Calculated properties

Calculations on Y2V4Ga3C3 (space group C2/c) with DFT-r2SCAN yield a net magnetic moment of 0.1 μB per atom. Calculations on Co3CrO8 (space group Cc, monoclinic) with r²SCAN+U yield a net magnetic moment of 0.0 μB per atom.